Calculated properties

[DFT-r2SCAN] YbGa4 (C2/m): percent change in lattice parameter a per 1% change in volume = 0.37, relative change in lattice constant b (%) for a volume expansion of 1% = 0.35, percentage change in lattice constant c for a volume change of 1% = 0.32
[DFT-r2SCAN] ordered Ga0.5Al0.5N (I-42d): percent change in lattice parameter a per 1% change in volume = 0.34, percentage change in lattice constant c for a volume change of 1% = 0.32
[DFT-r2SCAN] NiAs-type CrSb (P63/mmc): percent change in lattice parameter a per 1% change in volume = 0.28, percentage change in lattice constant c for a volume change of 1% = 0.43
[DFT-r2SCAN] Sr9Cu2Zn4O14 (C2/m): percent change in lattice parameter a per 1% change in volume = 0.27, relative change in lattice constant b (%) for a volume expansion of 1% = 0.30, percentage change in lattice constant c for a volume change of 1% = 0.43
[r²SCAN+rVV10] SnC2O4 (tin oxalate) (C2/c): percent change in lattice parameter a per 1% change in volume = 0.17, relative change in lattice constant b (%) for a volume expansion of 1% = 0.58, percentage change in lattice constant c for a volume change of 1% = 0.37
[r²SCAN+rVV10] TiS3 (titanium trisulphide) (P2_1/m): percent change in lattice parameter a per 1% change in volume = 0.27, relative change in lattice constant b (%) for a volume expansion of 1% = 0.13, percentage change in lattice constant c for a volume change of 1% = 0.60
[DFT-r2SCAN] tetragonal BaNi2As2 (I4/mmm): percent change in lattice parameter a per 1% change in volume = 0.28, percentage change in lattice constant c for a volume change of 1% = 0.44
[DFT-r2SCAN] SrVO2(PO4) (P21/c): percent change in lattice parameter a per 1% change in volume = 0.67, relative change in lattice constant b (%) for a volume expansion of 1% = 0.17, percentage change in lattice constant c for a volume change of 1% = 0.16
[DFT-r2SCAN] YNiGe2 (Cmcm): percent change in lattice parameter a per 1% change in volume = 0.43, relative change in lattice constant b (%) for a volume expansion of 1% = 0.17, percentage change in lattice constant c for a volume change of 1% = 0.39
[DFT-r2SCAN] AgAlGeO4 (I-4): percent change in lattice parameter a per 1% change in volume = 0.30, percentage change in lattice constant c for a volume change of 1% = 0.41
[DFT-r2SCAN] AgAlS2 (silver aluminum disulfide) (P3m1): percent change in lattice parameter a per 1% change in volume = 0.38, percentage change in lattice constant c for a volume change of 1% = 0.24
[DFT-r2SCAN] ScCoB4 (Pbam): percent change in lattice parameter a per 1% change in volume = 0.29, relative change in lattice constant b (%) for a volume expansion of 1% = 0.28, percentage change in lattice constant c for a volume change of 1% = 0.42
[DFT-r2SCAN] Cu2MgO4 (I41/a): percent change in lattice parameter a per 1% change in volume = 0.38, percentage change in lattice constant c for a volume change of 1% = 0.25
[r²SCAN+rVV10] stannite Cu2ZnGeTe4: percent change in lattice parameter a per 1% change in volume = 0.34, percentage change in lattice constant c for a volume change of 1% = 0.32
[DFT-r2SCAN] ordered W0.5Mo0.5 (Cmmm) (remark: In frozen waves, with the same functional and other k-points, the mode nearest to the one at 152 cm⁻¹ lies at 140, so that frequency is doubtful): percent change in lattice parameter a per 1% change in volume = 0.33, relative change in lattice constant b (%) for a volume expansion of 1% = 0.33, percentage change in lattice constant c for a volume change of 1% = 0.34
[DFT-r2SCAN] Ba2IrO4 (I4/mmm): percent change in lattice parameter a per 1% change in volume = 0.28, percentage change in lattice constant c for a volume change of 1% = 0.44